GeHf3O8 (space group I-42m, #121)
functional: Meep, on r2SCAN with the gap of HSE06
wire-grid extinction ratio at 193 nm: 0.5 dB
wire-grid transmittance at 193 nm: 91 %

Ir2RuTe6 (space group C2/m, #12)
functional: r2SCAN meta-GGA
depth of absorption at 30.4 nm by TDDFT: 21.9 nm
depth of absorption at 58.4 nm by TDDFT: 15.9 nm
reflectance at 30.4 nm by TDDFT: 0.43 %
reflectance at 58.4 nm by TDDFT: 12.01 %

Ag2BeS4Sn (space group I-4, #82)
functional: an optimally tuned hybrid (PBE-based)
tuned share of exact exchange at short range: 27.0 %
spread of the Wannier function that it's tuned on: 2.12 Å²

Sc4As3Se (space group Cmmm)
functional: r2SCAN meta-GGA
product of λ and the phonons' mean square energy in r2SCAN, with any correction for spin-orbit coupling: 115 meV²
logarithmic mean energy of the phonons that couple in r2SCAN, with any correction for spin-orbit coupling: 23.7 meV

F7HK2Ti (space group P21/m, #11)
functional: r2SCAN+U+rVV10
density: 2.83 g/cm³
energy above competing phases: 1 meV/atom

MnGa2 (space group P4/mmm)
functional: Meep, on r2SCAN
wire-grid extinction ratio at 248 nm: 32.0 dB
wire-grid transmittance at 248 nm: 49 %

La2O (space group R-3m, #166)
functional: r2SCAN+rVV10
formation energy: -1.93 eV per atom

chalcopyrite AgAlSe2, gap: HSE06, wavelength: 193, period: 100, width: 30, height: 300
functional: r2SCAN+rVV10 with the gap of HSE06, with independent particles
film's refractive index n at 193 nm: 2.40
film's extinction coefficient k at 193 nm: 1.55

Na4NiO8Sb2 (space group P21/c, #14)
functional: Boltzmann equation in r2SCAN+U
share of the lattice thermal conductivity that is tunnelling between modes at 300 K by the Boltzmann equation in r2SCAN+U: 26.00 %
mean width of the phonons, as a share of their frequency, in r2SCAN+U at 300 K: 3.5 %

double perovskite La2LiO6Ru
functional: HSE06 hybrid DFT
calculated least direct gap: 2.64 eV
calculated band gap with spin-orbit coupling: 2.57 eV

AgBiCl6Cs2 double perovskite (space group Fm-3m, #225)
functional: r2SCAN meta-GGA
shear modulus: 10 GPa
Young's modulus: 28 GPa

AsMg2P3Sn2 (space group C2, #5)
functional: r2SCAN meta-GGA
remark: without LO-TO splitting
highest zone-center phonon frequency: 357 cm⁻¹

Fe8Co (space group I4/mmm)
functional: r2SCAN+DMFT at 600 K with a fixed double counting
resistivity's change with a tenth of the assumed scattering rate: 11 %
paramagnet's power factor at 600 K by DMFT: 0.0 μW/(cm K²)
paramagnet's electronic thermal conductivity at 600 K by DMFT: 20.8 W/(m K)

Ag2CdGeSeTe3 (space group Cm, #8)
functional: r2SCAN+rVV10
density: 5.95 g/cm³
energy above competing phases: 27 meV/atom
cohesive energy: 2.95 eV/atom

AlCOSc (space group P63mc, #186)
functional: rev-vdW-DF2
formation energy: -1.86 eV per atom

Ag5Cd5Sr2(0 0 1) slab (space group Cmmm, #65)
functional: r2SCAN meta-GGA
surface energy: 0.83 J/m²